- PrAg3Te3 in R-3, #148: HSE06 hybrid DFT HSE06 bulk modulus 35 GPa, shear modulus calculated with the HSE06 hybrid functional 15 GPa, HSE06 Young's modulus 39 GPa
- Nb6GaC4 in Cmcm, #63, (001)-oriented surface: r2SCAN meta-GGA surface energy γ 2.28 J/m^2
- Na2BaGeO4 in I-42m, #121, (001)-oriented surface: r2SCAN meta-GGA surface energy γ 0.86 J/m^2
- Hf3ZrO8 in I-42m, #121: HSEsol total magnetic moment per atom 0.00 μ_B/atom
- SnTe5 in P-3m1, #164, (11-22)-oriented surface: r2SCAN+rVV10 workfunction 4.68 eV
- MnGa7Al24N32 in Cm: r2SCAN meta-GGA enthalpy of formation -1.36 eV per atom
- Ge3Se4 in P2_12_12_1, #19: r2SCAN+rVV10 average volume per atom 25.9 Å^3/atom
- Zr2PbN in P6_3/mmc, #194: r2SCAN meta-GGA bulk modulus B 136 GPa
- PdAuIn2 in P-3m1, #164: r2SCAN meta-GGA total magnetic moment per atom 0.00 μ_B/atom
- TlGeF3 in P1, #1: HSE06 hybrid DFT calculated band gap 4.28 eV
- BiSc3S6 in C2/c, #15: r2SCAN+D4 bulk modulus B 55 GPa
- Zn2Mn3O8 in C2/m, #12: r2SCAN meta-GGA total magnetic moment per atom 0.00 μ_B/atom